(110) Ag₂Ca₃Zn surface [#123], 5.1 Å film / r2SCAN+SOC / WF: 2.78 eV
(110) AgPd₂Zr surface [#123], 9.7 Å film / HSE03 (remark: doubtful) / WF: 4.21 eV
Ni7Al3 [C2/m], (010) surface, 5.4 Å film / PBEsol / WF: 4.79 eV
TaAu5 [P4/mmm], (110) surface, 6.2 Å film / HSE06 / WF: 4.61 eV
(110) CGe₂ surface [#141], 14.7 Å film / HISS / WF: 5.21 eV
PdCu4Zn5, (110) film, about 8 Å thick, with Mg for the outermost Zn / PBEsol / WF: 4.01 eV
(001) Au₃La₂Pd₂ surface [#12], 20.1 Å film / r2SCAN+SOC / WF: 4.41 eV
(100) BaIn₂PtRh surface [#129], 9.3 Å film / SG4 / WF: 3.41 eV
AlGeSc, (100)-oriented slab, about 8 Å thick (on the ordered crystal's own axes), with In for the outermost Al / LDA / WF: 3.54 eV
CaZn2AlSi [Imm2], (100) surface, 12.0 Å film / PBEsol / WF: 3.97 eV
(001) Mo₂V surface [#12], 17.4 Å film / HSE06 / WF: 4.62 eV
(311) IrSn₂ surface [#225], 5.7 Å film / PBEsol / WF: 4.54 eV